Calculated properties

HSE06 with spin–orbit coupling gives electrons in TaPtAl [F-43m] a Seebeck coefficient at 900 K (doping 1e+18 per cm³) of -560 μV/K, a Seebeck coefficient at 900 K (doping 1e+19 per cm³) of -383 μV/K, a Seebeck coefficient at 900 K (doping 1e+20 per cm³) of -198 μV/K and a Seebeck coefficient at 900 K (doping 1e+21 per cm³) of -80 μV/K.
DFT-r2SCAN predicts that tetragonal CuAlCl<sub>4</sub> [P-42c] has a static permittivity of 4.5.